| compound | symmetry | case | theory | result |
|---|---|---|---|---|
| W3S5Te | - | sheet, biaxially strained in plane by -0.75% | GGA-PBEsol | total energy per atom referenced to zero strain 1.941 meV per atom; mean in-plane 2D stress (positive = tensile) -1.296 N/m |
| AlGaN2 | Pmn2_1 | - | GGA-PBEsol | static k value 9.4 |